First-principles data

At the DFT (PBEsol) level, Ga2 S2 Se2 Zn1 (P1, No. 1) shows a D_calc of 4.578 g/cm³, an avg. NN distance r_NN of 2.346 angstrom, an a-axis lattice constant of 5.374 angstrom, a lattice constant b of 5.408 angstrom, a cell length c of 6.509 angstrom and an average distance between Se and its 3 nearest neighbours of 2.431 angstrom.
At the hybrid DFT (HSE06) level, SrCa5Ga4P8 (C2) shows a D_calc of 3.291 g/cm³, an avg. NN distance r_NN of 2.543 angstrom, an a-axis lattice constant of 12.77 angstrom, a lattice constant b of 9.884 angstrom, a cell length c of 6.515 angstrom and a lattice angle β of the conventional cell of 90.92 °.
At the DFT (r2SCAN) level, Cs2 I6 K3 Na1 (Cm, No. 8) shows a D_calc of 3.442 g/cm³, an avg. NN distance r_NN of 3.516 angstrom, an a-axis lattice constant of 26.78 angstrom, a lattice constant b of 5.064 angstrom, a cell length c of 8.788 angstrom and a lattice angle β of the conventional cell of 109.0 °.
According to DFT (r2SCAN), Mn1 Os1 Ta1 V1 (I4/mmm, No. 139) has a D_calc of 14.23 g/cm³, an avg. NN distance r_NN of 2.598 angstrom, an a-axis lattice constant of 4.273 angstrom, a cell length c of 12.20 angstrom, an average distance between Ta and its 14 nearest neighbours of 2.799 angstrom and an average distance between V and its 14 nearest neighbours of 2.800 angstrom.
At the DFT (r2SCAN) level, Ag4 Au2 In1 Sn3 (Amm2, No. 38) shows a D_calc of 10.16 g/cm³, an avg. NN distance r_NN of 2.888 angstrom, an a-axis lattice constant of 4.690 angstrom, a lattice constant b of 4.679 angstrom, a cell length c of 19.31 angstrom and an average distance between In and its 10 nearest neighbours of 3.243 angstrom.
At the DFT (PBEsol) level, Al2 Cu7 Pd2 Sn1 (Imm2, No. 44) shows a D_calc of 8.769 g/cm³, an avg. NN distance r_NN of 2.563 angstrom, an a-axis lattice constant of 3.738 angstrom, a lattice constant b of 11.42 angstrom, a cell length c of 7.368 angstrom and an average distance between Sn and its 12 nearest neighbours of 2.696 angstrom.
At the DFT (r2SCAN) level, Nb3 Ru12 Ta1 (Im-3m, No. 229) shows a D_calc of 11.97 g/cm³, an avg. NN distance r_NN of 2.734 angstrom, an a-axis lattice constant of 7.743 angstrom, an average distance between Nb and its 12 nearest neighbours of 2.739 angstrom and an average distance between Ta and its 12 nearest neighbours of 2.733 angstrom.
At the DFT (r2SCAN) level, Nb4Mn6SiGe (P-3m1) shows a D_calc of 8.064 g/cm³, an avg. NN distance r_NN of 2.553 angstrom, an a-axis lattice constant of 4.895 angstrom, a cell length c of 7.959 angstrom, an average distance between Ge and its 6 nearest neighbours of 2.481 angstrom and an average distance between Si and its 6 nearest neighbours of 2.439 angstrom.